PBEsol on rescaled r2SCAN geometries gives a free-standing (110) nanofilm (thickness 1.14 nm) of tetragonal WSi$_{2}$ [I4/mmm, no. 139] (slab of 5 atomic layers, ordered H adlayer (5.6 atoms/nm²) on the top surface) (remark: not checked against measurements) an adsorption energy per H atom (against ½ H2, negative if bound, without zero-point energy) of -0.63 eV.
PBEsol on rescaled r2SCAN geometries gives a free-standing 2.94 nm thick (110) film of MoSi2 [I4/mmm] (13 atomic layers, with 5.6 H atoms/nm² adsorbed in an ordered layer on the top face) (remark: not checked against measurements) an adsorption energy per H atom (against ½ H2, negative if bound, without zero-point energy) of -0.37 eV.
r2SCAN predicts that a free-standing 1.75 nm thick (100) film of CoSi [P213] (32 atomic layers, both faces Co/Si-terminated and cut 0.87 Å above the next Co/Si layer, with 5.2 H atoms/nm² adsorbed in an ordered layer on the top face) (remark: not checked against measurements; magnetic here, unlike the bulk, perhaps spuriously) has an adsorption energy per H atom (against ½ H2, negative if bound, without zero-point energy) of -0.34 eV.